Calculated properties

Crystal & Symmetry & System & Theory & Remark & Result \\
\hline
amorphous In-Ga-Zn-O (In:Ga:Zn = 1:4:1) & - & O atom (bonded to 2 Ga; to 1 In and 2 Ga without the defect; 3.87 Å from the defect) at interstitial H (charge -1; as a hydroxyl; nearest metals Ga at 2.3 Å, Zn at 2.6 Å, Ga at 2.6 Å, In at 2.8 Å and Zn at 2.9 Å) & r2SCAN & not checked against measurements; a learned potential made the glass; metals trap two of the electrons, and in HSE06 such forms are almost never as stable as charge +1; includes a lasting rearrangement of the glass; without the cell's charged background, about 0.2 eV higher per unit of positive charge; with the core hole its sign may differ & initial-state ΔBE(O 1s) vs. the O mean in the defect-free film -0.51 eV; O 1s binding energy shift without final-state effects, relative to the same atom in the absence of the defect -1.39 eV \\
TiN/Hf$_{0.5}$Zr$_{0.5}$O$_{2}$/TiN capacitor (polar Pca2_1 (001) film, (110) electrodes, short-circuited) & - & cation-ordered monodomain film of 8 cation layers, rocksalt TiN electrodes strained to the film lattice, sharp interfaces, P relative to cubic fluorite & r2SCAN+rVV10 & this method missed its lab check; includes any change in the interface's bonding & Φ$_{n}$(P away from electrode) − Φ$_{n}$(P toward electrode) 1.41 eV; λ$_{eff}$ of the electrode/film interface 0.172 Å \\
V_O near the SiO$_{2}$/relaxed Si$_{0.5}$Ge$_{0.5}$(001) interface & - & 0.1 Å into the Si0.5Ge0.5 from interface 1, total charge 0, reaction: Si-Si + H2 → Si-H + H-Si & HISS & one path at one site in one model; the reactants have a lower arrangement; not checked against measurements & energy change from the isolated neutral site and gaseous H$_{2}$ to the initial state 0.75 eV \\
hydroxyl-covered α-Al$_{2}$O$_{3}$(0001) surface bearing 15.3 bridging OH groups nm⁻² & - & reaction O-H* + AlMe3 → O-AlMe2* + CH4 (first ligand exchange), surface supercell of 1.37 nm² & rev-vdW-DF2//r2SCAN+rVV10 & not checked against measurements & overall reaction energy at the best site found, separated reactants to separated products -2.47 eV \\
amorphous In-Ga-Zn-O (In:Ga:Zn = 2:1:1) & - & O atom (bonded to 2 In and 2 Ga; 2.38 Å from the defect) at an O vacancy holding one H (charge -1; as H on metal; the missing O was bonded to 1 In, 1 Ga and 1 Zn; nearest metals Zn at 1.5 Å, Ga at 1.8 Å, In at 2.0 Å, Ga at 2.7 Å and Zn at 3.5 Å) & r2SCAN & such values missed their lab check; a learned potential made the glass; the structure isn't a minimum in HSE06; it may ionize in a larger cell; metals trap two of the electrons, and in HSE06 such forms are almost never as stable as charge +1 & ¹⁷O quadrupole coupling C_Q (eQV_zz/h) 1.34 MHz; EFG tensor asymmetry 0.52 \\
Zr/Ru(0001) (single adatom) & - & - & r2SCAN+rVV10 & the program warned about an electronic state & E$_{hcp}$ − E$_{fcc}$ -0.372 eV \\
gas-phase reaction GeH$_{2}$(OH)$_{2}$ + H$_{2}$O → GeH(OH)$_{3}$ + H$_{2}$ & - & - & transition-state theory with Eckart tunneling on ωB97M-V//ωB97X-D3(BJ) & this method missed its lab check on rates & log10 of the bimolecular rate constant in cm³/(molecule·s) at 100 °C (high-pressure limit) -34.2; log10 of the bimolecular rate constant in cm³/(molecule·s) at 200 °C (high-pressure limit) -30.0; log10 of the bimolecular rate constant in cm³/(molecule·s) at 300 °C (high-pressure limit) -27.2; log10 of the bimolecular rate constant in cm³/(molecule·s) at 400 °C (high-pressure limit) -25.1 \\
alpha-quartz SiO2 & P3221 & Os on Si's site, charge -1, spin 3/2, about C2 symmetry, nucleus: O with 1 Si at 1.60 Å and 1 Os at 1.93 Å, 1.93 Å from the atom with the most spin, mean of 2 alike & DD-PBE0 on HSE06 geometries & - & isotropic part of the ¹⁷O hyperfine tensor -2.46 MHz; anisotropic ¹⁷O hyperfine coupling constant b (A∥ = a + 2b) 4.48 MHz; ¹⁷O quadrupole coupling constant -4.00 MHz; ∫(ρ↑ − ρ↓) dV over the atom's Voronoi cell 0.162 electrons \\